compound  space group  system  theory  remark  result  experimental value
rhombohedral Cu2Ni3Ge2  R-3m  (10-11) surface, 10.1 Å thick film  DFT-PBEsol  -  E_surf 2.0 J/m²  -
triclinic V2Se3  P-1  (0 0 1) surface, 7.8 Å thick film  DFT-PBEsol  not the ground state  N(E) within ~0.2 eV of E_F 0.579 states/eV per atom; spin polarization near E_F 41.97 %; largest local magnetic moment (spin contribution) 1.649 Bohr magnetons  -
Pb2Sn2S3Se  P4mm  (110) surface, 5.9 Å film  DFT-PBEsol  -  E_surf 0.1 J/m²  -
LaY4  R-3m  neutral La vacancy, 35-atom cell, Y-rich  hybrid DFT (HSE06)  doubtful: it includes the strain energy of another functional's geometry  formation energy 1.9 eV  -
rhombohedral AsP3  R3  -  DFT (LDA)  -  calculated largest gap near E_F 1.031 eV; calculated occupied-unoccupied gap 1.031 eV  -
Sc4Pd2Ag  -  (0001)-cut slab, film thickness ~15 Å, plane indexed on the ordered lattice  DFT (r2SCAN)  -  calculated energy gap 0.0 eV  -
orthorhombic NbIr  Pmma  Ta incorporated on the Nb sublattice (TaNb) (site 1 of 2), 1 of 12 replaced  DFT-PBEsol  -  ΔE_sub -0.1 eV  -
rhombohedral InScO3  R3m  -  DFT (LDA)  doubtful: it includes the strain energy of another functional's geometry  heat of formation -2.9 eV atom⁻¹  -
tetragonal Zn2OS  I-42d  (1 1 0) surface, 8.7 Å thick film  HSE12  -  calculated energy gap 3.3 eV  ZnO0.5S0.5 (alloy): band gap = 2.6 eV (films by pulsed laser deposition and ALD)
orthorhombic WSSe  Pmma  2D sheet, number of layers: 2  r2SCAN+D3(BJ)  -  EA 3.9 eV  -
Ag14InSn  P4/mmm  neutral O interstitial, 32-atom cell, from the pure elements  SevenNet-0 (machine-learned potential)  -  formation energy -0.6 eV  -
Ti2AlN  P63/mmc  -  rev-vdW-DF2  -  N(E) within ~0.4 eV of E_F 0.451 states/eV per atom  -
Y2Cu3Ga2  C2/m  -  GAM  -  N(E) within ~0.4 eV of E_F 0.569 states/eV per atom  -
γ-Nb4N3  -  Zn incorporated on the Nb sublattice (ZnNb) (5-fold site), 1 of 20 replaced  DFT (r2SCAN)  -  lattice constant a 4.390 Å; c 8.619 Å; mean dopant–neighbour distance over the 5 closest atoms 2.345 Å; relative variation of the volume per atom -0.206 %  -
tetragonal ytterbium oxybromide  P4/nmm  Cl incorporated on the Br sublattice (ClBr), 1 of 8 replaced  optB86b-vdW  doubtful: it includes the strain energy of another functional's geometry  ΔE_sub -0.3 eV  -
tetragonal Mg2AgInTe4  I-42m  -  r2SCAN+rVV10  -  calculated largest gap near E_F 1.597 eV; calculated occupied-unoccupied gap 1.597 eV  -
Rh2O3(II)-type gallium oxide  -  (1 0 0) surface, 11.0 Å thick film  DFT (r2SCAN)  -  E_surf 1.4 J/m²  -
orthorhombic Mn5B2Ge  Fmmm  S incorporated on the B sublattice (SB), 1 of 8 replaced  DFT (r2SCAN)  doubtful: the cells may be in different spin or electronic states, so their differences needn't come from the stated change  spin polarization near E_F 11.23 %; total magnetization of the cell 46.34 Bohr magnetons  -
La4Al3GaO12  P-1  -  hybrid DFT (HSE06)  doubtful: the cell and its end members may not have kept one structure  enthalpy of mixing ΔH_mix from the Pnma end members LaGaO3 and LaAlO3 4.705 meV/atom  -
tetragonal KAuTe2  P4/mbm  As incorporated on the Te sublattice (AsTe), 1 of 16 replaced  BEEF-vdW  -  total magnetization of the cell 0.999 Bohr magnetons; largest local magnetic moment (spin contribution) 0.318 Bohr magnetons  -
trigonal NiCuSn2  P-3m1  Al incorporated on the Sn sublattice (AlSn), 1 of 18 replaced  DFT (LDA)  -  N(E) within ~0.4 eV of E_F 0.415 states/eV per atom  -
tetragonal La2Zn2In  P4/mbm  neutral antisite La on the In sublattice (LaIn), 30-site supercell  WC  -  N(E) within ~0.4 eV of E_F 0.894 states/eV per atom  -
K2NiO2  -  (110)-cut slab, around 11 Å in thickness  N12-SX  -  calculated energy gap 3.8 eV  -
CsCl-type TiCo  -  Li incorporated on the Ti sublattice (LiTi), 1 of 16 replaced  DFT-PBEsol  -  ΔE_sub 0.8 eV  -